Calculated properties

amorphous InGaZnO4 (cooled at 270 K/ps), In atom (with a share of the trapped electrons; neighbours O at 2.17, 2.25 and 2.48 Å; nearest metal Zn at 2.65 Å; 3.49 Å from the defect) at interstitial H (charge -1; as a hydroxyl; nearest metals Ga at 2.5 Å, Zn at 2.6 Å, Zn at 2.7 Å, In at 2.7 Å and Zn at 2.8 Å) / LAK ΔSCF on r2SCAN geometries (remark: not checked against measurements; a learned potential made the glass; it may ionize in a larger cell; metals trap two of the electrons, and in HSE06 such forms are almost never as stable as charge +1; includes a lasting rearrangement of the glass; without the cell's charged background, about 0.2 eV higher per unit of positive charge) / In 3d core-level binding energy shift relative to the In average in the defect-free film: -0.24 eV